Simulation summary

PW91 predicts that Mg$_2$ScV [Pmmm] (ferromagnetic order) has a V/N of 20.6 Å3/atom.